First-principles data

orthorhombic gallium sesquisulfide in Imm2, (110) facet, terminated by S over Ga, from the bulk band edges / HSE06 hybrid DFT / EA 4.17 eV
rhombohedral Ba2CdB6O12 in R-3, (0001) facet, terminated by Ba over 3 O, from the bulk band edges / HSE06 hybrid DFT / EA 0.10 eV
AgCuHgSiSe4 in I-4, (001) surface, ending in Ag (out of AgCu) over 2 Se, from the bulk band edges / HSE06 hybrid DFT / EA 4.44 eV
CaN in C2/m, (31-1) surface, ending in Ca over CaN2, from the bulk band edges / HSE06 hybrid DFT / EA 1.76 eV
monoclinic KCrV2O7 in P2/c, (210) facet, terminated by O over O and O, from the bulk band edges / r²SCAN+U / EA 5.11 eV
hexagonal cesium magnesium tribromide in P6_3/mmc, (11-20) facet, terminated by Br over CsMgBr, from the bulk band edges / r²SCAN+rVV10 / EA 1.96 eV
4H-ZnS in P63mc, (11-20) surface, ending in ZnS over ZnS, from the bulk band edges / r2SCAN meta-GGA / EA 3.58 eV; vs experiment: ZnS (cubic, F-43m): electron affinity = 3.9 eV (298 K)
CdS in P63mc, (21-30) surface, ending in CdS over CdS, from the bulk band edges / HSE06 hybrid DFT / EA 4.61 eV; vs experiment: CdS (wurtzite, P63mc): electron affinity = 4.73 eV